{"compound": "Sr-Ir-Zn-Sn compound SrIrZnSn", "space_group": "R3m", "system": "tin-site lead, on 1 of 8 sublattice sites", "method": "HSE06", "substitution energy E_sub [eV]": 0.59}
{"compound": "Zr-Pd-Ag compound ZrPdAg", "space_group": "P4/nmm", "system": "zirconium-site tungsten, on 1 of 8 sublattice sites", "method": "SOGGA", "remark": "doubtful", "substitution energy E_sub [eV]": 1.22}
{"compound": "Hf3Cu2Zn3", "space_group": "P-62m", "system": "Cd substituting for Cu, 1 in 6", "method": "OFR2", "remark": "doubtful: it includes the strain energy of another functional's geometry", "substitution energy E_sub [eV]": 1.10}
{"compound": "FeAg3C6N6", "space_group": "P-31m", "system": "P substituting for C, 1 in 12", "method": "optB88-vdW", "remark": "doubtful: it includes the strain energy of another functional's geometry", "substitution energy E_sub [eV]": -0.40}
{"compound": "Cd2AlBiO6", "space_group": "R3", "system": "Zn substituting for Cd (site 2 of 2), 1 in 8", "method": "r2SCAN+D3(BJ)-ATM", "substitution energy E_sub [eV]": -0.13}
{"compound": "TiS2 (titanium disulfide)", "space_group": "I41/amd", "system": "titanium-site tin, on 1 of 8 sublattice sites", "method": "r²SCAN", "substitution energy E_sub [eV]": 3.56}
{"compound": "Sr-Zn-Sn compound Sr2Zn5Sn3", "space_group": "Cmm2", "system": "strontium-site calcium (next to 4 Sn and 12 Zn), on 1 of 6 sublattice sites", "method": "PBEsol", "substitution energy E_sub [eV]": 0.24}
{"compound": "Hf-Cu compound Hf3Cu", "space_group": "P4/mmm", "system": "copper-site nickel, on 1 of 8 sublattice sites", "method": "r²SCAN", "substitution energy E_sub [eV]": -0.48}